Relaxed structures from a DFT study of a free-standing 0.85 nm thick (110) film of OsAl (Pm-3m); 4 atomic layers

They can include metastable forms, forms that only their symmetry keeps from distorting, and reference structures, such as a clean host or a free molecule. Many lattices were held, and may come from another functional.

A film (4 Al and 4 Os atoms), relaxed in PBEsol:
8
Lattice="2.9976 0 0 0 4.2392 0 0 0 21.4" pbc="T T F"
Al 0 2.12 7.468
Os 1.499 0 7.597
Al 0 0 9.668
Os 1.499 2.12 9.653
Os 1.499 0 11.747
Al 0 2.12 11.732
Os 1.499 2.12 13.803
Al 0 0 13.932

A film (4 Al and 4 Os atoms), relaxed in r2SCAN:
8
Lattice="2.9976 0 0 0 4.2392 0 0 0 21.4" pbc="T T F"
Al 0 2.12 7.511
Os 1.499 0 7.556
Al 0 0 9.634
Os 1.499 2.12 9.674
Os 1.499 0 11.726
Al 0 2.12 11.766
Os 1.499 2.12 13.844
Al 0 0 13.889
